Calculated properties

Nb4P5Ta (No. 12) was studied in GGA-PBE, where its ΔEf equals -0.63 eV per atom.
As3Be2PPb2 (No. 160) was studied in r2SCAN meta-GGA, where its ΔEf equals 0.00 eV per atom.
GePd (No. 194) (starting prototype: wurtzite) was studied in PET-OMat-S (machine-learned potential), where its ΔEf equals -0.14 eV per atom.
AlIn3O6 (R3) was studied in GGA-PBE, where its ΔEf equals -1.88 eV per atom.
O9Pb3Ti2Zr (No. 123) was studied in GGA-PBE, where its ΔEf equals -2.29 eV per atom.
Within PET-OMat-S (machine-learned potential), CdSnPCl (P3m1) (remark: doubtful: it includes the strain energy of another functional's geometry) is found to have a ΔEf of -0.20 eV per atom.
BiO4V (No. 65) was studied in GGA-PBE, where its ΔEf equals -1.65 eV per atom.
Er2Fe2RhSn5 (No. 72) was studied in GGA-PBE, where its ΔEf equals -0.32 eV per atom.
Within LAK, C2SiTa (No. 156) (remark: doubtful: it includes the strain energy of another functional's geometry) is found to have a ΔEf of -0.02 eV per atom.
GaVC2 (P63mc) was studied in revPBE, where its ΔEf equals 0.37 eV per atom.
Sr2ZrPbO6 (Amm2) was studied in MACE-MPA-0+D3(BJ) (machine-learned potential), where its ΔEf equals -2.65 eV per atom.
Pt2Si2Y (No. 129) was studied in GGA-PBE, where its ΔEf equals -1.09 eV per atom.